Calculated properties

With GGA-PBEsol, we obtain for NpSbO6 [R-3] a strongest Raman line above 50 cm⁻¹ of 224 cm⁻¹, a scattering efficiency of the strongest Raman line above 50 cm⁻¹ of 2105.9 10⁻⁹ per cm and steradian, a scattering efficiency of all the Raman lines above 50 cm⁻¹, longitudinal ones aside of 4575.1 10⁻⁹ per cm and steradian, a share of the strongest Raman line in the area of all above 50 cm⁻¹, longitudinal ones aside of 46 % and a highest vibration at Γ, without the longitudinal shift of 812 cm⁻¹.
Calculations on 2H-LiTaS2 [P63/mmc] with r²SCAN yield a strongest Raman line above 50 cm⁻¹ of 310 cm⁻¹, a scattering efficiency of the strongest Raman line above 50 cm⁻¹ of 5919.7 10⁻⁹ per cm and steradian, a scattering efficiency of all the Raman lines above 50 cm⁻¹, longitudinal ones aside of 6469.6 10⁻⁹ per cm and steradian, a share of the strongest Raman line in the area of all above 50 cm⁻¹, longitudinal ones aside of 91 % and a highest vibration at Γ, without the longitudinal shift of 442 cm⁻¹.